First-principles data

Calculations on S substituting for N (next to 3 Ta and 3 V) in TaNbVN3 in P3m1 (1 in 12) with LAK yield a density of states within about 0.4 eV of the Fermi energy of 0.144 states/eV per atom.
With SCAN, we obtain for cadmium at the thallium position (Cd_{Tl}) in TlBi2 intermetallic in P6/mmm (substitution level 1/12) (remark: doubtful) a density of states within about 0.4 eV of the Fermi energy of 0.391 states/eV per atom.
With LDA, we obtain for Nb3WC4 (niobium tungsten carbide) in Pm-3m (remark: doubtful) a density of states within about 0.4 eV of the Fermi energy of 0.375 states/eV per atom and a NbC–WC mixing energy (Fm-3m endmembers as reference) of -1.980 meV atom⁻¹.
With rev-vdW-DF2, we obtain for Ta2PdS6 (tantalum palladium sulfide) in C2/m a density of states within about 0.4 eV of the Fermi energy of 0.137 states/eV per atom.